| formula | space group | case | theory | remark | result |
|---|---|---|---|---|---|
| SrTa₃O₆ | R3m | K incorporated on the Sr sublattice (K_Sr), 1/5 substitution | HSE06 | doubtful: the cell isn't fully relaxed | ΔE_sub 0.0 eV |
| Hf₃Co₄Ge₂Si₂ | C2/m | Y incorporated on the Hf sublattice (Y_Hf) (6-fold site), 1/9 substitution | HSE06 | - | ΔE_sub 0.0 eV |
| (010) In₄GaP₄As surface | Imm2 | t_film = 8.2 Å | r²SCAN | doubtful: it includes the strain energy of another functional's geometry | surface energy per unit area 0.7 J m-2 |
| (101̄1) CaMg₆Zn₆ surface | P6/mmm | t_film = 4.2 Å | GGA-PBEsol | - | surface energy per unit area 0.9 J m-2 |
| (001) SbP₅ surface | P2₁/m | t_film = 5.4 Å | HSE06 | - | electron affinity 4.2 eV |
| Cs₂TlVF₆ | - | film with its surfaces parallel to the (110) planes, about 13 Å thick, with hydrogen in place of the outermost fluorine | r²SCAN | doubtful: the cell isn't fully relaxed | net magnetization 0.2 μB/atom |
| Sc6GeTe5 | C2/m | (010) surface, 18.3 Å film | PET-MAD-S 1.6 (machine-learned potential) | - | surface energy per unit area 0.7 J m-2 |
| (110) RhPtPd₂Ga₂ surface | Pmc2₁ | t_film = 3.6 Å | GGA-PBEsol | - | workfunction 4.8 eV |